Simulation summary

Within r2SCAN meta-GGA, Y8As3PS3 in R-3m is found to have an average volume of yttrium atoms by Bader partitioning of 18.2 Å³, an average volume of arsenic atoms by Bader partitioning of 33.2 Å³, an average volume of phosphorus atoms by Bader partitioning of 29.9 Å³ and an average volume of sulfur atoms by Bader partitioning of 28.7 Å³.